DFT results

C10H14O4Pt [P-1] by mBJ (remark: doubtful) -> m_h* (harmonic average over directions) 2.857 m_0
Mg4SnSe5 [R-3m] by DFT-r2SCAN -> atomic volume 21.9 A^3/atom
Cu4Fe3Ni [P-4m2] by SevenNet-l3i5 (machine-learned potential) -> VRH shear modulus G 48.59 GPa, polycrystalline Young's modulus (Hill) 131.5 GPa, stiffness matrix element C11 180.7 GPa, stiffness matrix element C12 113.4 GPa, stiffness matrix element C13 147.1 GPa, stiffness matrix element C33 184.2 GPa
CuHg2GaTe4 [I-4] by DFT-r2SCAN (remark: doubtful: so small a gap may close between the k-points) -> calculated energy gap 0.10 eV
WMo2Se6 [P-6m2], (0001)-plane biaxial strain: -3% by GFN1-xTB (tight binding) (remark: doubtful: it relaxed to a cell whose proportions differ from the given one's by over 8%) -> calculated energy gap 1.11 eV
delafossite AgAlO2 [R-3m], -2.4% uniaxial strain along [1-100] by SOGGA11 -> total energy per atom referenced to zero strain 5.994 meV per atom, uniaxial normal stress (compression negative) -6.633 GPa
Ti8C2N3 [C2/m] by TM -> electronic DOS in a window of about ±0.4 eV centered on the Fermi energy 0.515 states/eV per atom
Rb2Sn3Te5 [C2/m] by vdW-DF-cx -> atomic volume 38.7 A^3/atom
CoAl2SO8 [Cmmm] by MS1 (remark: doubtful: it includes the strain energy of another functional's geometry) -> formation energy per atom -1.83 eV/atom
CrV2WN4 [P3m1], ordered, space group P3m1, 9% unlike pairs by PBEsol+DMFT -> largest screened d-shell local moment in the paramagnetic phase 1.004 μB, maximum instantaneous local moment of a d shell 2.166 μB, quasiparticle mass renormalisation 1.625
C6H12AgN2O8 [P-1], at p = 8 GPa by mTASK (remark: doubtful: the average over energy may be far from the value at the Fermi level itself, and can even change the other way) -> electronic DOS in a window of about ±0.4 eV centered on the Fermi energy 0.096 states/eV per atom
La3Cu2Zn4 [C2/m], [100], [010] shear strain component = +3.6% by HISS -> calculated energy gap 0.00 eV